Computed values

## a 4-atom In cluster on a free monolayer of MoS2, with one top S in 16 missing, unreacted with the surface
rev-vdW-DF2 results
remark: the same calculation in r2SCAN+rVV10 missed its lab check; the flat form isn't level
energy of the heaped or upright form less the flat-lying form: 0.26 eV

## Nb_3 cluster adsorbed on the α-cristobalite SiO2(101) surface at a coverage of 4.9 single silanols/nm², unreacted on the surface
r2SCAN+rVV10 results
remark: this method missed its lab check; may include a change of the surface itself; rests on an intact structure that is metastable against reacting with the surface
energy of the heaped or upright form less the flat-lying form: 0.72 eV

## Sb_6 on clean Si(100)-p(2×2) with buckled dimers, unreacted on the surface
DFT-PBEsol results
remark: the same calculation in r2SCAN+rVV10 missed its lab check
energy of the heaped or upright form less the flat-lying form: 0.64 eV